With DFT-r2SCAN, we obtain for Ba2PdCu3Sb4 [P-4m2] a per-atom electron population of the occupied Ba(5p) states of 6.0, a band center ε_5p − E_F of occupied Ba states of -13.56 eV, a per-atom electron population of the occupied Pd(4d) states of 9.4, a band center ε_4d − E_F of occupied Pd states of -2.94 eV, a per-atom electron population of the occupied Cu(3d) states of 9.8 and a band center ε_3d − E_F of occupied Cu states of -3.07 eV. With DFT-r2SCAN, we obtain for TiCrAlC [P6_3mc] a per-atom electron population of the occupied Ti(3d) states of 2.9, a band center ε_3d − E_F of occupied Ti states of -2.57 eV, a per-atom electron population of the occupied Cr(3d) states of 5.1, a band center ε_3d − E_F of occupied Cr states of -2.52 eV, a per-atom electron population of the occupied Al(3p) states of 2.3 and a band center ε_3p − E_F of occupied Al states of -3.19 eV. With DFT-r2SCAN, we obtain for SrCoSn3 [I4mm] a per-atom electron population of the occupied Co(3d) states of 8.1, a band center ε_3d − E_F of occupied Co states of -1.33 eV, a per-atom electron population of the occupied Sn(5s) states of 1.6, a band center ε_5s − E_F of occupied Sn states of -7.21 eV, a per-atom electron population of the occupied Sn(5p) states of 2.9 and a band center ε_5p − E_F of occupied Sn states of -2.77 eV. Calculations on V5Ir4Pd [P4/mmm] with DFT-r2SCAN yield a per-atom electron population of the occupied V(3d) states of 3.9, a band center ε_3d − E_F of occupied V states of -2.02 eV, a per-atom electron population of the occupied Ir(5d) states of 7.9, a band center ε_5d − E_F of occupied Ir states of -3.58 eV, a per-atom electron population of the occupied Pd(4d) states of 9.2 and a band center ε_4d − E_F of occupied Pd states of -3.82 eV. Calculations on ZnNi7Fe16O32 [P1] with r2SCAN+U yield a per-atom electron population of the occupied Zn(3d) states of 9.9, a band center ε_3d − E_VBM of occupied Zn states of -4.68 eV, a per-atom electron population of the occupied Ni(3d) states of 8.2, a band center ε_3d − E_VBM of occupied Ni states of -2.70 eV, a per-atom electron population of the occupied Fe(3d) states of 5.7 and a band center ε_3d − E_VBM of occupied Fe states of -5.94 eV. Calculations on C6H18AsO6P3S6 [P-1] with r2SCAN+rVV10 yield a per-atom electron population of the occupied C(2p) states of 3.0, a band center ε_2p − E_VBM of occupied C states of -5.53 eV, a per-atom electron population of the occupied H(1s) states of 0.6, a band center ε_1s − E_VBM of occupied H states of -4.90 eV, a per-atom electron population of the occupied As(4s) states of 1.9 and a band center ε_4s − E_VBM of occupied As states of -9.00 eV. Calculations on Ti5AlSn3 [P6_3/mcm] with DFT-r2SCAN yield a per-atom electron population of the occupied Ti(3d) states of 3.0, a band center ε_3d − E_F of occupied Ti states of -1.46 eV, a per-atom electron population of the occupied Al(3p) states of 2.3, a band center ε_3p − E_F of occupied Al states of -3.24 eV, a per-atom electron population of the occupied Sn(5s) states of 1.4 and a band center ε_5s − E_F of occupied Sn states of -7.94 eV. Calculations on CaU(PO4)2 [Pnma] with r2SCAN+U yield a per-atom electron population of the occupied O(2p) states of 5.0 and a band center ε_2p − E_VBM of occupied O states of -4.08 eV. With DFT-r2SCAN, we obtain for CeHfGe2O8 [I-4m2] a per-atom electron population of the occupied Ge(4s) states of 0.5, a band center ε_4s − E_VBM of occupied Ge states of -6.67 eV, a per-atom electron population of the occupied Ge(4p) states of 0.9, a band center ε_4p − E_VBM of occupied Ge states of -3.72 eV, a per-atom electron population of the occupied O(2p) states of 4.9 and a band center ε_2p − E_VBM of occupied O states of -2.04 eV. With DFT-r2SCAN, we obtain for TiTa3Nb [C2/m] a per-atom electron population of the occupied Ti(3d) states of 2.8, a band center ε_3d − E_F of occupied Ti states of -1.28 eV, a per-atom electron population of the occupied Ta(5d) states of 4.0, a band center ε_5d − E_F of occupied Ta states of -1.66 eV, a per-atom electron population of the occupied Nb(4d) states of 4.4 and a band center ε_4d − E_F of occupied Nb states of -1.68 eV. Calculations on LaPd3Ga2 [P6/mmm] with DFT-r2SCAN yield a per-atom electron population of the occupied Ga(4s) states of 1.1, a band center ε_4s − E_F of occupied Ga states of -7.14 eV, a per-atom electron population of the occupied Ga(4p) states of 2.1 and a band center ε_4p − E_F of occupied Ga states of -3.42 eV. Calculations on C22H20F4I2N4O2 [P-1] with r2SCAN+rVV10 yield a per-atom electron population of the occupied C(2p) states of 2.6, a band center ε_2p − E_VBM of occupied C states of -5.24 eV, a per-atom electron population of the occupied H(1s) states of 0.6, a band center ε_1s − E_VBM of occupied H states of -5.69 eV, a per-atom electron population of the occupied O(2p) states of 4.7 and a band center ε_2p − E_VBM of occupied O states of -2.95 eV.